Calculated properties

Pb2CdSnS4 (P4mm) / DFT-PBEsol / volume per atom: 23.9 A^3/atom
CsS₃Cl (R3m) / DFT-PBEsol (remark: doubtful) / orientationally averaged effective hole mass (harmonic average): 7.186 m₀